- Ti2CN (space group R-3m): DFT (r2SCAN) ε_2^inter(3 eV) 12, ε_2^inter(5 eV) 9.4
- Sc3C2F (space group Immm): DFT (r2SCAN) ε_2^inter(3 eV) 6.4, ε_2^inter(5 eV) 8.4
- Pt2ZnAl3 (space group Pmc2_1): DFT (r2SCAN) ε_2^inter(0.5 eV) 26, ε_2^inter(0.75 eV) 20, ε_2^inter(1 eV) 22, ε_2^inter(1.25 eV) 19, ε_2^inter(1.5 eV) 17, ε_2^inter(2 eV) 15
- ZrIr2Zn (space group Fm-3m): DFT (r2SCAN) ε_2^inter(3 eV) 17, ε_2^inter(5 eV) 14
- Nb5Si3 (space group P6_3/mcm): DFT (r2SCAN) ε_2^inter(0.5 eV) 70, ε_2^inter(0.75 eV) 60, ε_2^inter(1 eV) 44, ε_2^inter(1.25 eV) 34, ε_2^inter(1.5 eV) 29, ε_2^inter(2 eV) 28
- RuRhPt (space group Pmmn): DFT (r2SCAN) ε_2^inter(0.5 eV) 292, ε_2^inter(0.75 eV) 137, ε_2^inter(1 eV) 88, ε_2^inter(1.25 eV) 69, ε_2^inter(1.5 eV) 56, ε_2^inter(2 eV) 35
- YPdCu2Ga4 (space group R-3m): DFT (r2SCAN) ε_2^inter(0.5 eV) 79, ε_2^inter(0.75 eV) 44, ε_2^inter(1 eV) 21, ε_2^inter(1.25 eV) 14, ε_2^inter(1.5 eV) 14, ε_2^inter(2 eV) 19
- Y2NiAuC (space group P4/mmm): DFT (r2SCAN) ε_2^inter(0.5 eV) 36, ε_2^inter(0.75 eV) 25, ε_2^inter(1 eV) 20, ε_2^inter(1.25 eV) 16, ε_2^inter(1.5 eV) 15, ε_2^inter(2 eV) 12